Computed values

| Formula | Symmetry | Method | Stiffness matrix element C33 [GPa] | Stiffness matrix element C44 [GPa] | Stiffness matrix element C66 [GPa] |
|---|---|---|---|---|---|
| rock-salt SrSe | Fm-3m | r2SCAN+rVV10 | 111 | 22.9 | 22.9 |